Simulation summary

r2SCAN, of the electrons alone, at long wavelengths gives NaNbS2 (P63/mmc) a birefringence of 1.359. r2SCAN, of the electrons alone, at long wavelengths gives Te7O12F4 (P1) a birefringence of 0.081 and a refractive index of 1.987. r2SCAN, of the electrons alone predicts that monoclinic Bi2CdO4 (C2/m, monoclinic) has a birefringence of 0.283 and a refractive index of 2.274. r2SCAN, of the electrons alone gives IrSBr (Pmmn) a birefringence of 3.559 and a refractive index of 4.050. r2SCAN, of the electrons alone, at long wavelengths gives tetragonal ordered Na0.5Li0.5RaF3 (P4/mmm, tetragonal) a birefringence of 0.000 and a refractive index of 1.579. r2SCAN, of the electrons alone, at long wavelengths predicts that PbLa2Se4 (I-42d) has a birefringence of 0.070 and a refractive index of 3.116. r2SCAN, of the electrons alone, at long wavelengths predicts that rhombohedral RbAsF6 (R-3, rhombohedral) has a birefringence of 0.012 and a refractive index of 1.422. r2SCAN, of the electrons alone predicts that trigonal Sn3TeI2Br2 (P-3m1, trigonal) has a birefringence of 0.706 and a refractive index of 2.879.